Simulation summary

formula; space group; case; theory; remark; result
monoclinic hafnium oxide; P2₁/c, No. 14; manganese hopping between interstitial positions, path: the lowest for long-range travel within one plane, charge +3; r²SCAN; "a rival form or path lies close; not checked against measurements"; volume of migration, defined as +∂Em/∂p 17.6 Å³
coherently strained Al on W(110); -; 1 monolayer; r2SCAN+rVV10; -; "surface work function 4.60 eV; shortest bond from the contact layer to a substrate W atom 2.75 angstrom; size of the outermost atomic layer's Hirshfeld spin moment, per atom 0.00 μB"
2H-WS2; P63/mmc; C on S's site next to N on S's site, 2H polytype, at the measured lattice, charge -1, atom: C with 1 N at 1.68 Å and 3 W at 2.03 Å, part of the defect; HSE06 ΔSCF on r2SCAN geometries; such values missed their lab check; C 1s core-level binding energy shift relative to substitutional C on the S site in charge state -2 2.22 eV
gas-phase reaction Si(CH3)2(N(CH3)2)2 + Si(OH)(OSiH3)3 → Si(OH)(CH3)2(N(CH3)2) + Si(OSiH3)3(N(CH3)2); -; "second reactant: a molecular model of a lone silanol; surface modeled: silica"; transition-state theory with Eckart tunneling on PBE0-D3(BJ)//ωB97X-D3(BJ); not checked against measurements; "log10 k_HPL at 100 °C (k in cm³/molecule/s) -30.8; log10 k_HPL at 200 °C (k in cm³/molecule/s) -28.4; log10 k_HPL at 300 °C (k in cm³/molecule/s) -26.7; log10 k_HPL at 400 °C (k in cm³/molecule/s) -25.5"
gas-phase reaction CH2CHC(O)CHCHCCH → CH2CHCO + CHCHCCH; -; -; r2SCAN+rVV10//PBE0-D3(BJ); not checked against measurements; 298 K enthalpy of reaction 368.3 kJ mol⁻¹
free pair of neutral tin and hafnium atoms; -; classical trajectories on the repulsive branch of the lowest potential curve found, Hf impinging on stationary Sn, laboratory impact energy; scalar-relativistic r2SCAN; not checked against measurements; "stopping cross section due to elastic nuclear collisions at 250 eV 664 eV Å²; stopping cross section due to elastic nuclear collisions at 751 eV 1280 eV Å²; stopping cross section due to elastic nuclear collisions at 2504 eV 2430 eV Å²; stopping cross section due to elastic nuclear collisions at 7511 eV 4120 eV Å²"
extra O atom at an interstitial site near the amorphous Al₂O₃/amorphous InGaZn₄O₇ interface; -; host a-Al₂O₃, depth from interface 2: 5.4 Å, bonded neighbors: 1 O at q = +2, 4 Al at q = -2; HSE; "one site in one model; one charge is only metastable; the glass itself may hold the carrier; the defect moves or rebonds away from this site; its depth differs with its charge; this method missed its lab check"; "Fermi level above the amorphous InGaZn₄O₇ VBM at which charge states 0 and -1 have equal formation energy 2.71 eV; separation between the amorphous InGaZn₄O₇ conduction-band edge and the 0/-1 trap level, EC − Et -0.24 eV; Fermi level above the amorphous Al₂O₃ VBM at which charge states 0 and -1 have equal formation energy 2.51 eV; separation between the amorphous Al₂O₃ conduction-band edge and the 0/-1 trap level, EC − Et 2.93 eV"
non-crystalline In–Ga–Zn oxide with [In]:[Ga]:[Zn] = 5:1:3; -; "O atom (neighbours Ga at 1.86 Å (which has 4 O), Zn at 1.99 Å (4 O), In at 2.20 Å (6 O), In at 2.22 Å (5 O); 3.96 Å from the defect) at an O vacancy holding one H (charge +1; as H on metal; the missing O was bonded to 3 In and 1 Zn; nearest metals In at 2.0 Å, In at 2.2 Å, Zn at 2.2 Å, In at 2.7 Å and In at 3.5 Å)"; HSE06 on r2SCAN geometries; "such values missed their lab check; a learned potential made the glass"; "¹⁷O quadrupole coupling constant (C_Q) -3.27 MHz; electric field gradient asymmetry parameter 0.25"
F_Ti defect 5.1 Å beneath the Si/Ti-terminated (210) surface of TiSi; -; axes b < c < a, F relaxes off the site; r2SCAN+rVV10 on rescaled rev-vdW-DF2 geometries; the same calculation in rev-vdW-DF2 missed its lab check on pure metals; E_sub (F from HF(g) − ½H₂(g), Ti to Ti(s)) 4.13 eV
magnesium aluminate spinel; Fd3̄m, No. 227; Cuᵢ defect; HSE; "a lower state may be missing; less sure for a partly filled d or f shell; the host's gap may be too narrow; this method missed its lab check"; "(2+/+) charge transition level above the VBM 2.37 eV; (2+/+) charge transition level below the CBM 4.81 eV"
bare AlN(10-10); -; "C atom (bonded to H and 2 C; one of 3 alike) of intact adsorbed RuCp2, coverage 1.08 per nm²"; r2SCAN ΔSCF on r2SCAN+rVV10 geometries; "not checked against measurements; partly dissociated, with a bond stretched by over 18%"; "core-level C 1s binding-energy shift (relative to C bonded to H, 2 C and Ru in gaseous RuCp2) -0.45 eV; initial-state part of the C 1s shift (relative to C bonded to H, 2 C and Ru in gaseous RuCp2) 0.92 eV; final-state (screening) part of the C 1s shift (relative to C bonded to H, 2 C and Ru in gaseous RuCp2) -1.37 eV"
an adlayer of CH3C on Al/Rh-terminated RhAl(110); -; 1.01 nm² cell; rev-vdW-DF2; -; "work function of the adsorbate-covered surface at 7.9 per nm² 3.64 eV; average QTAIM (Bader) charge per adsorbate at 7.9 nm⁻² -0.81 e; work function of the adsorbate-covered surface at 8.9 per nm² 3.77 eV; average QTAIM (Bader) charge per adsorbate at 8.9 nm⁻² -0.85 e; work function of the adsorbate-covered surface at 9.9 per nm² 3.64 eV; average QTAIM (Bader) charge per adsorbate at 9.9 nm⁻² -0.82 e"
bare C54-TiSi₂(001) slab; -; "reaction Ru(chd)(CO)3 → C9H7O3Ru* + H* (by C-H scission; Ru(chd)(CO)3 = tricarbonyl(1,3-cyclohexadiene)ruthenium), 1.57 nm² periodic slab, gas held at 10 Pa"; transition-state theory on optB88-vdW//r2SCAN+rVV10; "r2SCAN+rVV10 missed its lab check on sticking probabilities; includes a rearrangement of the surface; the adsorbed molecule has a nearly broken bond; the slab has a lower form; with estimated vibrations"; "Arrhenius activation energy of the surface reaction starting from the adsorbed state at 250 °C 0.83 eV; base-10 logarithm of the unimolecular rate constant from the adsorbed state in s⁻¹ at 250 °C 4.9"
pristine Si–Co–Si trilayer-terminated CoSi₂(111); -; H2 adsorbed, slab cell with a surface area of 1.10 nm²; transition-state theory on rev-vdW-DF2//r2SCAN+rVV10; not checked against measurements; "150 °C rate constant for desorption as the intact molecule, as log10(k/s⁻¹) 11.3; 250 °C rate constant for desorption as the intact molecule, as log10(k/s⁻¹) 11.2; 350 °C rate constant for desorption as the intact molecule, as log10(k/s⁻¹) 11.2; 450 °C rate constant for desorption as the intact molecule, as log10(k/s⁻¹) 11.1"
β-Si₃N₄ (0001) facet functionalized with NH₂ at 6.0/nm² and NH at 6.0/nm²; -; "N atom (in CH5AlN; bonded to 2 H and Al; accepting 3 H bonds from N) of the adsorbed product of the step N-AlMe2* + NH3 → N-AlMe(NH2)* + CH4 (earlier: AlMe3 monomer binds at N-H and loses Me as CH4), adsorbed at an areal density of 0.67/nm²"; r2SCAN ΔSCF on r2SCAN+rVV10 geometries; "its lab check passed, but had no case like this; the product may have lower forms"; "N 1s binding energy (referenced to the vacuum level of the adsorbate-free surface, calibrated to one measured line) 401.73 eV; N 1s binding energy shift relative to the substrate peak 1.31 eV; N 1s BE shift from the substrate line (initial-state part only) 0.31 eV; screening component of the substrate-referenced nitrogen 1s binding-energy shift 1.00 eV"
H_i in an m-HfO₂(010) stack between TiN(001) electrodes with 3.7 O/nm² in excess; -; 2.2 Å from the outermost atomic plane of the electrode at interface 1, 9.4×10¹³ cm⁻²; LAK; one site in one model; "number of electrons transferred from the defect to the electrode (Bader) 0.49; net atomic charge of H from Bader analysis 0.60 e"
gaseous IrCp(CO)2; -; name: dicarbonyl(cyclopentadienyl)iridium; ωB97X-D3(BJ); -; E_ZPE 2.792 eV
Rh substituting for Pt in free-standing monolayer 1T-PtSe₂; -; -; HSE; "a hybrid suits the metal reservoir poorly; a lower bound, as the guest's own compounds aren't counted; not checked against measurements"; "E_f (q = 0, Pt-rich, μ_Rh = μ(fcc Rh)) 0.54 eV; E_f (q = 0, Se-rich, μ_Rh = μ(fcc Rh)) -1.01 eV"
gas-phase protolysis Pt(MeCp)(CH3)3 + CH3OH → Pt(CH3O)(MeCp)(CH3)2 + CH4; -; -; transition-state theory with Eckart tunneling on PBE0-D3(BJ)//ωB97X-D3(BJ); the same calculation in ωB97M-V missed its lab check on rates; "log10 k_HPL at 100 °C (k in cm³/molecule/s) -37.9; log10 k_HPL at 200 °C (k in cm³/molecule/s) -33.1; log10 k_HPL at 300 °C (k in cm³/molecule/s) -29.9; log10 k_HPL at 400 °C (k in cm³/molecule/s) -27.6"
silyl-transfer reaction RhCl(PF₃)₂ + SiH₄ → Rh(SiH₃)(PF₃)₂ + HCl in the gas phase; -; -; PW6B95-D3(BJ)//ωB97X-D3(BJ); not checked against measurements; H(products) − H(reactants) at 298 K 36.2 kJ mol⁻¹
(010) surface of fluorinated β-Ga₂O₃, 11.6 F atoms/nm²; -; reaction Ga(tfac)2* + F* → Ga vacancy + GaF(tfac)2(g) (tfac = trifluoroacetylacetonate) at a top Ga atom (originally bonded to 3 F and 2 O), A = 1.37 nm² per surface cell; RPBE//r2SCAN+rVV10; "not checked against measurements; a state may be metastable; the surface is metastable, as it has a lower form"; desorption energy (E_des) of the etch product -0.16 eV
(Mg, Zr) co-doped layered hexagonal GaN with 16.7% Mg and 16.7% Zr on the cation sites, layers held flat; -; zero external stress, random alloy modelled by one Ga₃₂Mg₈Zr₈N₄₈ SQS; r2SCAN+rVV10; -; "effective CN of Ga 3.8; average bond length lav of Ga 1.982 angstrom; effective CN of Mg 4.4; average bond length lav of Mg 2.111 angstrom; effective CN of Zr 4.5; average bond length lav of Zr 2.106 angstrom"
gas-phase reaction Si(CH3)3(NHSi(CH3)3) + Si(NH2)4 → Si(CH3)3(NH2) + Si(CH3)3(NHSi(NH2)3); -; "second reactant: a molecular model of an amino group; surface modeled: silicon nitride"; transition-state theory with Eckart tunneling on PW6B95-D3(BJ)//ωB97X-D3(BJ); "not checked against measurements; part of the path wasn't followed, so the barrier may be higher"; "log10 k_HPL at 100 °C (k in cm³/molecule/s) -33.8; log10 k_HPL at 200 °C (k in cm³/molecule/s) -30.3; log10 k_HPL at 300 °C (k in cm³/molecule/s) -28.0; log10 k_HPL at 400 °C (k in cm³/molecule/s) -26.4"
adsorbed SiO on Al-terminated RuAl(100); -; -; detailed balance with unit sticking on r2SCAN+rVV10//rev-vdW-DF2; the same calculation in rev-vdW-DF2 missed its lab check on binding energies; "log10(k_des/s⁻¹) at 200 °C -11.2; log10(k_des/s⁻¹) at 300 °C -6.3; log10(k_des/s⁻¹) at 400 °C -3.0"
Al/Ni-terminated NiAl(110) with adsorbed AlH(CH₂CHCH₂); -; -; RPBE//rev-vdW-DF2; the same calculation in rev-vdW-DF2 missed its lab check; formation energy (reference species: Al(s), CH₄(g), H₂(g)) 3.02 eV
I-atom loss on electron ionization of gaseous CCl₂I (products: CCl₂⁺ + I + 2 e⁻); -; -; ωB97M-V//ωB97X-D3(BJ); not checked against measurements; thermochemical threshold Eth(0 K) 10.67 eV
YAl3N4; Cm; Sb on Al's site, an ordered alloy, on the 2a site with 4 N neighbours at a mean 1.96 Å; r²SCAN; -; "antimony Bader net charge at a total defect charge of +2 2.23 e; antimony Bader net charge at a total defect charge of +1 1.66 e; antimony Bader net charge at a total defect charge of 0 1.36 e; antimony Bader net charge at a total defect charge of -2 0.34 e"
Si(100)-(2×1), with one Cl on each dimer atom; -; 1.18 nm² cell; HSE06-D3(BJ)//r2SCAN+rVV10; -; "top of the occupied states of the slab on the absolute (vacuum) energy scale -6.55 eV; conduction band minimum of the slab relative to vacuum -4.60 eV"
gas-phase DI process e⁻ + SiH₂(CF₃) → 2e⁻ + SiH₂⁺ + CF₃; -; -; CCSD(T)//ωB97X-D3(BJ); not checked against measurements; thermochemical threshold Eth(0 K) 11.71 eV
a-HfO₂/a-Al₂O₃ stack; -; "O atom (bonded to 1 Al at 1.76 Å and 3 Hf at 1.98 to 2.77 Å; 2.2 Å from the defect's centre; 0.3 Å into the amorphous HfO2 from the interface) at an O vacancy (charge 0; 0.5 Å into the amorphous Al2O3 from the interface) in a stack"; PBEsol ΔSCF on HSE06 geometries; "atoms' shifts narrowly missed their lab check; one small model of the interface"; "O 1s CLS vs. the same atom with the defect absent -0.02 eV; initial-state component of the O 1s CLS vs. the same atom in the defect-free cell 0.01 eV; core-hole screening contribution to the O 1s shift with respect to the same atom in the absence of the defect -0.03 eV"
gaseous Zr(C8H13O3)4 (C8H13O3 has SMILES CC([O-])=CC(=O)OC(C)(C)C); -; from the crystal with space group I41/a, 2 formula units per primitive cell; rev-vdW-DF2; -; "dipole moment 0.00 D; lowest harmonic frequency 5 1/cm; mean bond length ⟨d(Zr–O)⟩ 2.201 angstrom"
gaseous TiMe3; -; name: trimethyltitanium; ωB97X-D3(BJ); -; E_ZPE 2.758 eV